First-principles data

HSE06 gives an In-on-Al substitution in α-Al₂O₃ (charge +1, spin 1/2, about C1 symmetry, nucleus: Al with 6 O at 1.85 to 1.97 Å, 3.23 Å from the atom with the most spin) a quadrupole coupling eQVzz/h of ²⁷Al of -2.33 MHz, a field-gradient asymmetry η of 0.62, a net spin on the atom (in its Voronoi cell) of -0.003 electrons, a net s spin on the atom (in its PAW sphere) of -0.001 electrons and a net p spin on the atom (in its PAW sphere) of -0.002 electrons.
PBEsol on HSE06 geometries predicts that an As-on-N substitution in w-AlN (charge +3, spin 1/2, about C1 symmetry, nucleus: Al with 3 N at 1.83 to 1.87 Å and 1 As at 2.28 Å, 2.28 Å from the atom with the most spin) has a quadrupole coupling eQVzz/h of ²⁷Al of 11.0 MHz and a net spin on the atom (in its Voronoi cell) of 0.004 electrons.